formula, space group, case, functional, result
LaLuO3, "P3m1, no. 156", +2% biaxial (0001) strain at constant perpendicular cell length, r²SCAN, "strain energy 12.27 meV/atom; average in-plane normal stress (+ tensile, − compressive) 6.968 GPa"
face-centered cubic Pd, -, "+1% strain along the [111] axis, no transverse cell relaxation", MEAM (force field), strain energy 1.287 meV/atom; stress along the uniaxial loading direction (positive for tension) 2.757 GPa